First-principles data

Formula	Space group	System	Functional	Result
In2Si2O7	C2/m	(110) surface, 5.1 Å film	DFT-LDA	average nearest-neighbor distance 1.707 angstrom; extent of the slab's atomic coordinates along the surface normal 4.146 angstrom; shortest interatomic distance 1.625 angstrom
HfO2 (hafnium oxide)	-	(100) surface slab, thickness of about 9 Å, with substitution of the outermost Hf by Ti	DFT-LDA	average nearest-neighbor distance 1.964 angstrom; thickness excluding van der Waals radii 7.028 angstrom; nearest-neighbour distance from a substitution site to the rest of the slab 1.849 angstrom
TiVGe4 (titanium vanadium germanide)	F222	(1 1 0) face, 4.2-Å-thick slab	r2SCAN meta-GGA	average nearest-neighbor distance 2.566 angstrom; extent of the slab's atomic coordinates along the surface normal 3.029 angstrom; shortest interatomic distance 2.519 angstrom
BaYbPBr	R3m	(11-20) surface, 4.4 Å film	GGA-PBE	average nearest-neighbor distance 2.826 angstrom; extent of the slab's atomic coordinates along the surface normal 2.351 angstrom; shortest interatomic distance 2.711 angstrom
WMo2Si6 (tungsten molybdenum silicide)	C222	(0 0 1) face, 6.6-Å-thick slab	GGA-PBE	average nearest-neighbor distance 2.538 angstrom; extent of the slab's atomic coordinates along the surface normal 4.506 angstrom; shortest interatomic distance 2.453 angstrom
W	Im-3m	(1 1 1) face, 4.6-Å-thick slab	GGA-PBEsol	average nearest-neighbor distance 2.481 angstrom; extent of the slab's atomic coordinates along the surface normal 3.130 angstrom; shortest interatomic distance 2.423 angstrom
B2 MgAg	-	(1 1 0) face, 13.9-Å-thick slab	GGA-PBEsol	average nearest-neighbor distance 2.817 angstrom; extent of the slab's atomic coordinates along the surface normal 11.78 angstrom; shortest interatomic distance 2.777 angstrom
ScInN2 (scandium indium nitride)	P4/mmm	(1 1 0) face, 11.3-Å-thick slab	DFT-LDA	average nearest-neighbor distance 2.214 angstrom; extent of the slab's atomic coordinates along the surface normal 9.133 angstrom; shortest interatomic distance 2.143 angstrom
FeCoNi intermetallic	Imm2	(0 1 0) face, 3.5-Å-thick slab	GGA-PBEsol	average nearest-neighbor distance 2.382 angstrom; extent of the slab's atomic coordinates along the surface normal 1.660 angstrom; shortest interatomic distance 2.378 angstrom
WMoS4 (tungsten molybdenum sulfide)	Cm	ultrathin sheet, number of layers: 1	PBE+D3(BJ)	average nearest-neighbor distance 2.405 angstrom; thickness excluding van der Waals radii 3.143 angstrom; unit cell dimension a 3.156 angstrom; b-axis lattice constant 5.468 angstrom
Ta4N5 (tantalum nitride)	I4/m	(0 0 1) face, 6.4-Å-thick slab	GGA-PBE	average nearest-neighbor distance 2.068 angstrom; extent of the slab's atomic coordinates along the surface normal 4.770 angstrom; shortest interatomic distance 2.000 angstrom
WMo2C3 (tungsten molybdenum carbide)	P-6m2	(11-20) face, 5.8-Å-thick slab	DFT-LDA	average nearest-neighbor distance 2.070 angstrom; extent of the slab's atomic coordinates along the surface normal 4.112 angstrom; shortest interatomic distance 2.010 angstrom
LiSi2N3	Cmc21	(1 1 0) face, 4.6-Å-thick slab	r2SCAN meta-GGA	average nearest-neighbor distance 1.721 angstrom; extent of the slab's atomic coordinates along the surface normal 3.579 angstrom; shortest interatomic distance 1.639 angstrom
In5P3As2	R3m	(11-20) face, 6.3-Å-thick slab	GGA-PBEsol	average nearest-neighbor distance 2.551 angstrom; extent of the slab's atomic coordinates along the surface normal 4.851 angstrom; shortest interatomic distance 2.512 angstrom
rock-salt ScBi	Fm-3m	(1 1 0) face, 12.6-Å-thick slab	GGA-PBEsol	average nearest-neighbor distance 2.932 angstrom; extent of the slab's atomic coordinates along the surface normal 11.01 angstrom; shortest interatomic distance 2.853 angstrom
VS2 (vanadium sulfide)	P-3m1	ultrathin sheet, 3-layer slab	PBE+D3(BJ)	average nearest-neighbor distance 2.332 angstrom; thickness excluding van der Waals radii 14.17 angstrom; average spacing between neighboring layers 5.608 angstrom